Simulation summary

Formula & Symmetry & Theory & Result \\
\hline
trigonal Pb3GeSn2 & #156 & PBEsol & C33 60.83 GPa; C44 12.87 GPa; Poisson's ratio ν_H in the Hill approximation 0.325; aggregate compressional wave velocity V_P 2.777 km s⁻¹; S-wave velocity of the polycrystalline material 1.415 km s⁻¹; θ_D^el 143.0 K \\
trigonal ScAgSe2 & #164 & r2SCAN & C33 108.5 GPa; C44 12.60 GPa; Poisson's ratio ν_H in the Hill approximation 0.357; aggregate compressional wave velocity V_P 4.069 km s⁻¹; S-wave velocity of the polycrystalline material 1.917 km s⁻¹; θ_D^el 229.9 K \\
tetragonal Ca4BiTe2Cl & #139 & PBEsol & C33 67.45 GPa; C44 16.60 GPa; Poisson's ratio ν_H in the Hill approximation 0.242; aggregate compressional wave velocity V_P 3.825 km s⁻¹; S-wave velocity of the polycrystalline material 2.231 km s⁻¹; θ_D^el 236.1 K \\
rhombohedral KLuO2 & #160 & PBEsol & C33 173.6 GPa; C44 16.10 GPa; Poisson's ratio ν_H in the Hill approximation 0.295 \\
tetragonal MoTi3C4 & #139 & PBEsol & C33 633.7 GPa; C44 193.0 GPa; Poisson's ratio ν_H in the Hill approximation 0.206; aggregate compressional wave velocity V_P 9.852 km s⁻¹; S-wave velocity of the polycrystalline material 5.994 km s⁻¹; θ_D^el 918.5 K \\
trigonal TaNb2S2Se4 & #156 & rVV10 & C33 52.05 GPa; C44 14.20 GPa; Poisson's ratio ν_H in the Hill approximation 0.241 \\
ScAl4N5 & I-4m2 & PBEsol & C33 262.2 GPa; C44 92.07 GPa; Poisson's ratio ν_H in the Hill approximation 0.309; aggregate compressional wave velocity V_P 9.459 km s⁻¹; S-wave velocity of the polycrystalline material 4.969 km s⁻¹; θ_D^el 740.2 K \\
tetragonal LaIn2Al & #123 & PBEsol & C33 108.4 GPa; C44 40.04 GPa; direction-averaged Drude plasma frequency 5.792 eV; intraband plasma energy for polarisation parallel to the basal plane 5.961 eV; ω_p ∥ c 5.439 eV; directionally averaged resistivity–mean free path product 11.65 10⁻¹⁶ Ω m² \\
tetragonal Sr2SH2 & #139 & PBEsol & C33 91.17 GPa; C44 14.87 GPa; Poisson's ratio ν_H in the Hill approximation 0.286; aggregate compressional wave velocity V_P 4.553 km s⁻¹; S-wave velocity of the polycrystalline material 2.494 km s⁻¹; θ_D^el 314.4 K \\
ZrTiSe2Te2 & P3m1 & HSE06+D3(BJ) & C33 56.91 GPa; C44 24.48 GPa; Poisson's ratio ν_H in the Hill approximation 0.203 \\
Ba3PtAu2P3 & R32 & HSE06 & C33 110.6 GPa; C44 29.94 GPa; Poisson's ratio ν_H in the Hill approximation 0.277; aggregate compressional wave velocity V_P 3.814 km s⁻¹; S-wave velocity of the polycrystalline material 2.119 km s⁻¹; θ_D^el 239.7 K \\
tetragonal ZnCd2STe2 & #119 & PBEsol & C33 64.67 GPa; C44 24.39 GPa; Poisson's ratio ν_H in the Hill approximation 0.341; aggregate compressional wave velocity V_P 3.653 km s⁻¹; S-wave velocity of the polycrystalline material 1.797 km s⁻¹; θ_D^el 195.9 K \\
tetragonal Al5P4Sb & #82 & PBEsol & C33 116.7 GPa; C44 53.95 GPa; highest zone-center phonon frequency of the computed cell 425.1 cm^-1; Poisson's ratio ν_H in the Hill approximation 0.275; theoretical Vickers hardness (H_v, empirical model) 6.279 GPa; aggregate compressional wave velocity V_P 6.818 km s⁻¹ \\
trigonal Ta2Nb3CN4 & #156 & PBEsol & C33 824.0 GPa; C44 202.5 GPa; Poisson's ratio ν_H in the Hill approximation 0.235; aggregate compressional wave velocity V_P 7.546 km s⁻¹; S-wave velocity of the polycrystalline material 4.442 km s⁻¹; θ_D^el 664.0 K \\
tetragonal HfNiSi & #129 & PBEsol & C33 342.2 GPa; C44 104.6 GPa; Poisson's ratio ν_H in the Hill approximation 0.260; aggregate compressional wave velocity V_P 5.558 km s⁻¹; S-wave velocity of the polycrystalline material 3.167 km s⁻¹; θ_D^el 430.1 K \\
rhombohedral BaSr2Sc4O9 & #166 & PBEsol & C33 292.6 GPa; C44 31.29 GPa; highest zone-center phonon frequency of the computed cell 746.1 cm^-1; Poisson's ratio ν_H in the Hill approximation 0.305; aggregate compressional wave velocity V_P 6.540 km s⁻¹; S-wave velocity of the polycrystalline material 3.463 km s⁻¹ \\
tetragonal Ti4WRu3 & #123 & PBEsol & C33 390.1 GPa; C44 92.28 GPa; Poisson's ratio ν_H in the Hill approximation 0.303; aggregate compressional wave velocity V_P 6.111 km s⁻¹; S-wave velocity of the polycrystalline material 3.248 km s⁻¹; θ_D^el 443.3 K \\
KNaMg2As2 & P4mm & PBEsol & C33 44.96 GPa; C44 9.87 GPa; Poisson's ratio ν_H in the Hill approximation 0.276; aggregate compressional wave velocity V_P 4.277 km s⁻¹; S-wave velocity of the polycrystalline material 2.378 km s⁻¹; θ_D^el 270.8 K \\
rhombohedral InBiSe2 & #160 & r2SCAN & C33 25.78 GPa; C44 8.72 GPa; Poisson's ratio ν_H in the Hill approximation 0.290; aggregate compressional wave velocity V_P 2.447 km s⁻¹; S-wave velocity of the polycrystalline material 1.330 km s⁻¹; θ_D^el 141.7 K \\
Y4Rh3Pd & P4/mmm & PBEsol & C33 157.4 GPa; C44 39.51 GPa; Poisson's ratio ν_H in the Hill approximation 0.360; aggregate compressional wave velocity V_P 4.477 km s⁻¹; S-wave velocity of the polycrystalline material 2.092 km s⁻¹; θ_D^el 259.6 K \\
tetragonal AuInTe2 & #121 & PBEsol & C33 27.22 GPa; C44 2.71 GPa; Poisson's ratio ν_H in the Hill approximation 0.329 \\
trigonal ZrPt2S2Se4 & #156 & rVV10 & C33 36.47 GPa; C44 17.18 GPa; Poisson's ratio ν_H in the Hill approximation 0.248 \\
rhombohedral PtSn2Se6 & #148 & rVV10 & C33 30.37 GPa; C44 12.75 GPa; Poisson's ratio ν_H in the Hill approximation 0.272 \\
tetragonal CsZn4Bi3 & #123 & PBEsol & C33 25.48 GPa; C44 4.73 GPa; Poisson's ratio ν_H in the Hill approximation 0.403; aggregate compressional wave velocity V_P 2.056 km s⁻¹; S-wave velocity of the polycrystalline material 0.829 km s⁻¹; θ_D^el 91.25 K \\